Simulation summary

ordered Hg0.6Zn0.4Te (I-4m2) by r2SCAN+rVV10 => E_f -0.29 eV per atom
HfSnSe2Te2 (Pm) by r2SCAN meta-GGA (remark: doubtful: it includes the strain energy of another functional's geometry) => E_f -0.74 eV per atom
ZrInSn (Cmcm) by vdW-DF-C09 (remark: doubtful: it includes the strain energy of another functional's geometry) => E_f -0.42 eV per atom
ordered Zn0.25Hg0.75Se (Amm2) by PET-MAD-S 1.6 (machine-learned potential) => E_f -0.35 eV per atom
Pb2Si3 (R-3m) by PBEsol+SOC (remark: doubtful: it includes the strain energy of another functional's geometry) => E_f 0.44 eV per atom
V2Ru3Zn (P4/mmm) by r2SCAN meta-GGA => E_f -0.37 eV per atom
SrInGeH (P3m1) by r2SCAN meta-GGA => E_f -0.50 eV per atom
Rb2TeO4 (I4/mmm) by HSE06 hybrid DFT => E_f -1.37 eV per atom
FrRb2Ag3Bi2 (R-3m) by PET-MAD-S 1.6 (machine-learned potential) => E_f -0.33 eV per atom
Ag2CdPbTe4 (I-42m) by SG4 => E_f -0.06 eV per atom
LaPd4Zn (Cmmm) by AM05 (remark: doubtful: it includes the strain energy of another functional's geometry) => E_f -0.69 eV per atom
V4InGeN2 (P-6m2) by DFT (PBEsol) => E_f -0.80 eV per atom
Hf2SnS3Te3 (P3m1) by HSE06 hybrid DFT (remark: doubtful: it includes the strain energy of another functional's geometry) => E_f -0.91 eV per atom
Mg2Zn5S7 (R3m) by MACE-MPA-0 (machine-learned potential) => E_f -0.98 eV per atom
Y3Au2Ga (P4/mmm) by HSE06 hybrid DFT => E_f -0.83 eV per atom
ordered PtI1.25Br0.75 (P1) by DFT (PBEsol) => E_f -0.34 eV per atom